First-principles data

* first transition state in Y₂O₃ etching by aqueous HF with H₃O⁺, modeled as Y-O bond breaking in the Y(OH)F(H₂O)-OY(OH)₂(H₂O) cluster, 3 further explicit waters, etchant at 1 mol/L, its parts already together, a path on which the metal first binds the new group; at this point: Y-F forms: ωB97M-V/SMD//B3LYP-D4 Y-O Wiberg bond order (bond to the leaving group) 0.50, intrinsic atomic orbital charge on the central Y 1.56 e, intrinsic atomic orbital charge on the leaving O -0.82 e, Y-F Wiberg bond order (forming bond) 0.08
* first transition state in Y₂O₃ etching by aqueous HF with H₃O⁺, modeled as Y-O bond breaking in the YCl₂(H₂O)-OY(OH)₂(H₂O) cluster, 3 further explicit waters, etchant at 1 mol/L, its parts already together, a path on which the metal first binds the new group; at this point: Y-F forms: ωB97M-V/SMD//B3LYP-D4 Y-O Wiberg bond order (bond to the leaving group) 0.46, intrinsic atomic orbital charge on the central Y 1.26 e, intrinsic atomic orbital charge on the leaving O -0.81 e, Y-F Wiberg bond order (forming bond) 0.09
* third intermediate in the aqueous cleavage of the Y-O bond of Y(OH)2(H2O)-OSi(OH)3 (a cluster model of a silicate of Y) by HF2⁻, 3 further explicit waters, etchant at 1 mol/L, a path on which the metal first binds the new group; at this point: with the bond whole and a new group other than water on the metal: ωB97M-V/SMD//B3LYP-D4 Y-O Wiberg bond order (bond to the leaving group) 0.27, intrinsic atomic orbital charge on the central Y 1.46 e, intrinsic atomic orbital charge on the leaving O -0.88 e
* second intermediate in the aqueous cleavage of the Y-O bond of Y(OH)2(H2O)-OSi(OH)3 (a cluster model of a silicate of Y) by H3PO4, 3 further explicit waters, etchant at 1 mol/L, a path on which the metal first binds the new group; at this point: with the bond whole and a new group other than water on the metal: ωB97M-V/SMD//B3LYP-D4 Y-O Wiberg bond order (bond to the leaving group) 0.29, intrinsic atomic orbital charge on the central Y 1.46 e, intrinsic atomic orbital charge on the leaving O -0.85 e
* the third transition state in the aqueous cleavage of the Y-O bond of YCl2(H2O)-OY(OH)2(H2O) (a cluster model of Y2O3) by HF2⁻, 3 further explicit waters, etchant at 1 mol/L, a path on which the metal first binds the new group; at this point: 2 H transfers: ωB97M-V/SMD//B3LYP-D4 Y-O Wiberg bond order (bond to the leaving group) 0.27, intrinsic atomic orbital charge on the central Y 1.24 e, intrinsic atomic orbital charge on the leaving O -0.75 e